DFT results

With harmonic transition-state theory on optB88-vdW//rev-vdW-DF2, we obtain for Cl atom transfer from adsorbed MoO<sub>2</sub>Cl<sub>2</sub> to the Si-terminated (112) surface of tetragonal MoSi<sub>2</sub>, leaving MoO<sub>2</sub>Cl* (remark: the same calculation in rev-vdW-DF2 missed its lab check on barriers; the surface itself rearranges) a log10 of the site-normalized backward rate constant in s⁻¹ at unit coverages, 300 °C of 1.7.

With harmonic transition-state theory on RPBE//rev-vdW-DF2, we obtain for loss of one Cl atom from adsorbed SiClI<sub>3</sub> to the surface, forming SiI<sub>3</sub>* and Cl*, on Si-terminated NiSi<sub>2</sub>(111) (remark: a lower path, on which other bonds change too, may exist) a log10 of the site-normalized backward rate constant in s⁻¹ at unit coverages, 300 °C of -2.5 and a log10 of the reactive sticking coefficient at 300 °C of -13.6.

With harmonic transition-state theory on RPBE//rev-vdW-DF2, we obtain for the reaction CH3CH2OH* → CH2CH2OH* + H* on Ru(0001) precovered with 1.9 (EtCp) per nm² (1.59 nm² cell) a log10 of the site-normalized backward rate constant in s⁻¹ at unit coverages, 300 °C of -0.2.

With harmonic transition-state theory on r²SCAN+rVV10//rev-vdW-DF2, we obtain for the reaction BH3* + F* → BH2* + HF* on Mo(110) precovered with 7.1 F per nm² (1.12 nm² cell) (remark: the same calculation in rev-vdW-DF2 missed its lab check on clean surfaces' barriers; the layer rearranges into a higher form than its reference, and a lower one may exist; an adsorbed state may be short-lived) a log10 of the site-normalized backward rate constant in s⁻¹ at unit coverages, 300 °C of 8.6.

With harmonic transition-state theory on RPBE//rev-vdW-DF2, we obtain for the decomposition of adsorbed cyclo[C(CH<sub>3</sub>)(SiI<sub>3</sub>)CHCHCHCH] into the adsorbates cyclo[C(CH<sub>3</sub>)(SiI<sub>2</sub>)CHCHCHCH] and I on ScSi(010) terminated by Sc and Si (unit cell with c < a < b) (remark: a pose with a barely broken bond is lower; the program warned about an electronic state; it probably has a faster way to split; no saddle, as the path falls straight to the products; a reactant or product has no intact minimum) a log10 of the site-normalized backward rate constant in s⁻¹ at unit coverages, 300 °C of 1.1.

With harmonic transition-state theory on optB88-vdW//rev-vdW-DF2, we obtain for *WOBr4 → *WBr4 + *O over W(110) (remark: the same calculation in rev-vdW-DF2 missed its lab check on barriers; only an estimate, as no saddle converged; a reactant or product has no intact minimum) a log10 of the site-normalized backward rate constant in s⁻¹ at unit coverages, 300 °C of 0.9.

Calculations on IrH(CO)<sub>4</sub>* → IrH(CO)<sub>3</sub>* + CO* on Ir(111) with harmonic transition-state theory on r²SCAN+rVV10//rev-vdW-DF2 (remark: the same calculation in rev-vdW-DF2 missed its lab check on barriers; it probably has a faster way to split; no saddle, as the path falls straight to the products; a reactant or product has no intact minimum) yield a log10 of the site-normalized backward rate constant in s⁻¹ at unit coverages, 300 °C of 1.8.

With harmonic transition-state theory on RPBE//rev-vdW-DF2, we obtain for the elementary step Mo(CO)3* → Mo(CO)2* + CO* on the Mo/N termination of β-Mo2N(001) (remark: the surface itself rearranges; the saddle has no imaginary mode on a rigid slab) a log10 of the site-normalized backward rate constant in s⁻¹ at unit coverages, 300 °C of 2.3.

Calculations on dissociation of adsorbed CHCCHC into CHCCC* and H* on Al-terminated θ-CuAl<sub>2</sub>(001) with harmonic transition-state theory on RPBE//rev-vdW-DF2 yield a log10 of the site-normalized backward rate constant in s⁻¹ at unit coverages, 300 °C of 4.5.

With harmonic transition-state theory on RPBE//rev-vdW-DF2, we obtain for the surface step MoI<sub>4</sub>* + SiCl<sub>3</sub>* → MoI<sub>3</sub>* + SiCl<sub>3</sub>I* on the silicon-terminated (110) face of Mo<sub>3</sub>Si (remark: an adsorbed state has a lower form, perhaps behind a barrier; a lower minimum than the products' lies just after the saddle) a log10 of the site-normalized backward rate constant in s⁻¹ at unit coverages, 300 °C of 6.4.

Calculations on Al(acac)(CH<sub>3</sub>)* → Al(CH<sub>3</sub>)* + acac* on the Al/Co-terminated CoAl(110) surface (acac: acetylacetonate) with harmonic transition-state theory on r²SCAN+rVV10//rev-vdW-DF2 (remark: the same calculation in rev-vdW-DF2 missed its lab check on barriers; the saddle has no imaginary mode on a rigid slab; DFT didn't follow the whole path; the slab's lower magnetic state isn't used) yield a log10 of the site-normalized backward rate constant in s⁻¹ at unit coverages, 300 °C of 8.0.

Calculations on the reaction Ru(C6H6)(chd)* → Ru(chd)* + C6H6* on Ru/Si-terminated CsCl-type RuSi(110) (chd: 1,3-cyclohexadiene) with harmonic transition-state theory on RPBE//rev-vdW-DF2 (remark: only an estimate, as no saddle converged) yield a log10 of the site-normalized backward rate constant in s⁻¹ at unit coverages, 300 °C of -16.7 and a log10 of the reactive sticking coefficient at 300 °C of -32.5.